DFT results

| Crystal | Space group | Theory | Result |
|---|---|---|---|
| ordered Na0.5Li1.5ZrS3 | C2/m | HSE06 | calculated min. direct gap 2.20 eV; calculated E_g (with SOC) 2.08 eV |
| InTiVI6 | C2 | HSE06 | calculated band gap 1.43 eV |
| LaRh2Pt | R-3m | r2SCAN | unscreened free-carrier plasma energy ħω_p 3.14 eV; lowest bare plasma energy over all polarisations 2.98 eV; lowest bulk plasmon energy 10.18 eV; negative of the ratio of the real to the imaginary part of the permittivity at 633 nm 0.27; total solar absorptance of an opaque surface 36 %; visible light transmission (VLT) through a 10 nm film 18 % |
| Y6GeAs2S3 | C2/m | r2SCAN | elastic constant C44 81.9 GPa; elastic constant C55 48.7 GPa; elastic constant C66 47.5 GPa; elastic constant C15 17.0 GPa; elastic constant C25 -8.1 GPa; elastic constant C35 -5.5 GPa |